Computed values

minrecordite C2CaO6Zn | HSE | calculated Eg (direct): 7.12 eV
CsCl-type MnHg (Pm-3m), (110) surface | r²SCAN | surface formation energy: 0.87 J m-2
Ca4HfO6 (R-3c, No. 167) | Boltzmann equation in the hybrid HSE06 | HSE06 BTE fraction of phonon thermal conductivity arising from intermode tunneling at 300 K: 33.07 % | lattice thermal conductivity anisotropy κ_max/κ_min at 300 K (HSE06): 1.87 | κL along the lowest-κL direction (HSE06, 300 K): 1.70 W m-1 K-1 | mean relative phonon linewidth at 300 K (HSE06): 5.7 % | average κL at 300 K (HSE06, BTE): 2.19 W m-1 K-1
GeIn2S4 (C2/m, No. 12) | HSE06 with spin-orbit coupling where it matters, at 300 K | valence-band DOS effective mass md* from HSE06: 1.25 m_e
HfLa3Pd12 (P4/mmm, No. 123) | r²SCAN | heat of formation: -0.83 eV per atom
Sr2AuSb (Fm-3m) | r²SCAN | heat of formation: -1.07 eV per atom
AsPPt (P213, No. 198) | G0W0 with spin-orbit coupling | calculated E_gap: 1.12 eV
BaGa3Sn (I4mm, No. 107) | r2SCAN+rVV10 | calculated E_gap: 0.00 eV